{"compound": "three-coordinated Si bonded to one Ge, one O and one Si near the interface of HfO2/SiO2 on Si0.5Ge0.5(001) biaxially strained to Si", "system": "0.4 Å into the Si0.5Ge0.5 from interface 4, the lower (001) face of Si0.5Ge0.5 against SiO2, total charge 0, reaction: Si• + H2 → Si-H + H", "method": "r2SCAN", "remark": "one path at one site in one model; the same calculation in HSE06 missed its lab check", "ΔE_rxn (separated reactants → separated products) [eV]": 1.02}
{"compound": "Si4O5N2 layer on Si(001)", "system": "Si dangling bond (backed by three Si, a model of the Pb1 centre) near the interface, 1.0 Å into the Si from interface 2, total charge 0, reaction: Si• + H2 → Si-H + H", "method": "r²SCAN+rVV10", "remark": "one path at one site in one model; the same calculation in HSE06 missed its lab check", "ΔE_rxn (separated reactants → separated products) [eV]": 1.29}
{"compound": "SiO2 layer on Si(110)", "system": "Si dangling bond (backed by three Si, a centre of the Pb family) near the interface, 0.7 Å into the Si from interface 2, total charge 0, reaction: Si• + H2 → Si-H + H", "method": "RPBE", "remark": "one path at one site in one model; the same calculation in HSE06 missed its lab check", "ΔE_rxn (separated reactants → separated products) [eV]": 1.42}